DFT results

cristobalite-like GeSe2 (I-42d, tetragonal), Be at the Ge position (Be(Ge)) | DD-RSH-CAM | ε(2-/0) − Ev: 1.32 eV | Ec − ε(2-/0): 1.53 eV
HfO2 (Pca21), N on O's site, on the O site with 4 Hf neighbours at a mean 2.18 Å, net spin 0 μB at charge +7 and 1 μB at charge +6 | r2SCAN (remark: it has rearranged away from the named sites; one charge is never the lowest (negative U); an unsure charge correction; a lower structure may be missing; this method missed its lab check) | ε(6+/7+) − Ev: 0.40 eV | Ec − ε(6+/7+): 4.54 eV